DFT-r2SCAN predicts that an O atom (neighbours Ga at 1.90 Å (which has 3 O), Zn at 1.98 Å (4 O), Zn at 2.02 Å (4 O), In at 2.15 Å (5 O); 2.28 Å from the defect) at an O vacancy (charge +1; the missing O was bonded to 1 In and 2 Ga; nearest metals Ga at 1.5 Å, Ga at 1.7 Å, In at 2.4 Å, In at 3.4 Å and In at 3.7 Å) in a-InGaZnO4 cooled at a rate of 270 × 10¹² K/s (remark: a learned potential made the glass; this form is never the stable one in HSE06) has a local s spin magnetization inside the PAW sphere of 0.006 electrons and a p-projected spin density integrated over the atomic PAW sphere of 0.068 electrons.